First-principles data

freely suspended single-layer graphene, one impact of a neutral 5 eV Cl atom, incident along the normal, aimed at a point 0.1 Å from the highest C atom, on a line that passes 0.10 Å from C at the top and 1.36 Å from C at the top, slab at 0 K by r2SCAN molecular dynamics (remark: one trajectory, not a mean) -> greatest depth of the Cl (below the host's highest atom, negative above it) -1.48 Å, closest approach of the projectile to any C atom 1.48 Å, greatest recoil energy of any of the slab's C atoms 1.90 eV
fluorine-terminated silicon (100) in the 2×1 reconstruction (one F at each end of every dimer), one impact of a neutral 5 eV Cl atom, normal incidence, aimed 0.1 Å from the highest Si atom, on a line passing 0.59 Å from an F 1.5 Å above the top and 0.10 Å from an Si at the top, slab at 0 K by r2SCAN molecular dynamics (remark: one trajectory, not a mean) -> greatest depth of the Cl (below the host's highest atom, negative above it) -0.60 Å, closest approach of the projectile to any F atom 1.79 Å, closest approach of the projectile to any Si atom 2.00 Å, greatest recoil energy of any of the slab's Si atoms 2.42 eV, greatest recoil energy of any of the slab's F atoms 3.07 eV